| Crystal | Space group | System | Functional | Remark | Result |
|---|---|---|---|---|---|
| Co2Hf3Ni2Si5 | Pmm2 | neutral hydrogen interstitial defect, 24-atom supercell | AM05 | - | density of states within about 0.4 eV of the Fermi level 0.485 states/eV per atom |
| Al3InN2P2 | P3m1 | (11-20)-oriented surface, t_film = 5.3 Å | hybrid DFT (HSE06) | - | ionization potential 5.61 eV |
| Hf2N | Pnnm | (001) surface, 4.8 Å film | hybrid DFT (HSE06) | doubtful: it includes the strain energy of another functional's geometry | surface energy 2.49 J/m² |
| Tl2SnF2Cl4 | C2/m | - | rev-vdW-DF2 | - | calculated band gap 2.68 eV |
| GaSi2Y2 | Immm | (100)-oriented surface, t_film = 8.0 Å | DFT (r2SCAN) | - | work function 3.57 eV |
| Mg2O6PSb | Cmcm | - | MACE-MPA-0 (machine-learned potential) | - | volume 12.6 Å³ per atom |
| BCrMo | P4/nbm | - | PET-OMat-S (machine-learned potential) | - | volume 10.9 Å³ per atom |
| Ca2Ge4IrRh | Amm2 | bismuth substituting for germanium (next to 1 Ge, 2 Ir and 1 Rh), site fraction 1/16 | DFT (r2SCAN) | - | density of states within about 0.4 eV of the Fermi level 0.399 states/eV per atom |
| V5Ru2Fe | I4/mmm | (100) surface, 4.1 Å film | HISS | - | density of states within about 0.2 eV of the Fermi level 0.530 states/eV per atom |
| PtSSe | R-3m | - | HSE06+D3 | - | calculated smallest direct gap 1.498 eV |
| InTe4Y5 | I4/m | - | DFT-PBEsol | without LO-TO splitting | highest zone-center phonon frequency 177 cm⁻¹ |
| NiRhRu4 | P3m1 | (11-20)-oriented surface, t_film = 6.7 Å | hybrid DFT (HSE06) | - | calculated band gap 0.00 eV |
| matlockite-type CeClO | - | (100)-oriented surface, t_film = 4.0 Å | PBEsol+U | - | net magnetic moment 0.33 μB per atom |
| Ca2PdAl3 | P63/mmc | - | DFT (r2SCAN) | - | volume 20.1 Å³ per atom |
| Co2Fe6Ni3Pd | P2/m | neutral antisite nickel on the iron sublattice (next to 3 Co, 4 Fe, 3 Ni and 2 Pd), 24-atom supercell | hybrid DFT (HSE06) | doubtful: the cells may be in different spin or electronic states, so their differences needn't come from the stated change | density of states within about 0.4 eV of the Fermi level 0.300 states/eV per atom; spin polarisation near the Fermi level -37.51 %; net spin moment of the cell 47.09 μB |
| Ti6PdBi | Pm-3 | Ge substituting for Bi, 1 in 4 | DFT-PBEsol | - | substitution energy -1.38 eV |
| Fe2Pt3Ni3 | Pmmm | neutral Ni vacancy (site 3 of 3), 32-atom cell | PBEsol+DMFT | - | largest lasting moment of a d shell in the paramagnet 2.791 μB; largest instantaneous moment of a d shell 2.957 μB |
| MoO6Sn2 | P4_2/mnm | - | MACE-MPA-0 (machine-learned potential) | - | bulk modulus 185 GPa |
| PtSi | - | (100) thin film, roughly 8 Å in thickness, outermost Si sites occupied by Ge | DFT (r2SCAN) | - | work function 4.92 eV |
| Ga2GeS | I-42d | (110) surface, 11.9 Å film | PBEsol+D3 | doubtful: it includes the strain energy of another functional's geometry | surface energy 0.81 J/m² |
| C6Mo2Ti3W | C2/m | (110)-oriented surface, t_film = 8.6 Å | PET-OMat-S (machine-learned potential) | - | surface energy 1.90 J/m² |
| NV2Zn | P6_3/mmc | (10-10)-oriented surface, t_film = 7.4 Å | DFT-PBEsol | - | surface energy 2.71 J/m² |
| AlGe4Pt3Y2 | P-4m2 | silicon substituting for germanium (site 3 of 3), site fraction 1/16 | DFT-PBEsol | - | substitution energy -0.44 eV |
| Y3AuZn2 | P4/mmm | (110) surface, 10.0 Å film | DFT (r2SCAN) | - | density of states within about 0.2 eV of the Fermi level 0.724 states/eV per atom |
| BrCaI2Rb | P2_1/m | - | hybrid DFT (HSE06) | - | volume 43.8 Å³ per atom |
| Nb2V3Tl | Amm2 | - | r2SCAN-L | - | density of states within about 0.4 eV of the Fermi level 0.939 states/eV per atom |
| As2GaY6 | - | (10-10) thin film, approximately 14 Å thick, indexed in the ordered unit cell, with Sc on the outermost Y sites | SG4 | - | density of states within about 0.2 eV of the Fermi level 1.265 states/eV per atom |
| HP2-S2Si | - | cobalt substituting for silicon (site 3 of 3), site fraction 1/12 | hybrid DFT (HSE06) | - | lattice constant a 7.497 Å; lattice constant b 7.656 Å; lattice constant c 15.26 Å; mean distance from the doped site to its 4 nearest neighbours 2.207 Å; change in volume per atom 2.501 % |
| CaRh2GaGe | I4mm | (100) surface, 4.2 Å film | r2SCAN+SOC | doubtful: it includes the strain energy of another functional's geometry | surface energy 1.53 J/m² |
| Cr | Pm-3n | Na substituting for Cr (12-fold site), 1 in 32 | hybrid DFT (HSE06) | - | substitution energy 5.89 eV |
| In5NiRh4 | P4/mmm | - | DFT (r2SCAN) | - | volume 16.2 Å³ per atom |
| Ag9In2Bi | P4/mmm | neutral In vacancy, 24-atom cell, from the pure elements | rev-vdW-DF2 | doubtful: it includes the strain energy of another functional's geometry | formation energy 0.96 eV |